Formula, Symmetry, Theory, Result
PtGaO4, No. 109, DFT (r2SCAN), heat of formation -1.1 eV/atom
Fe3Zn4, No. 176, DFT (r2SCAN), net spin moment 1.1 μB per atom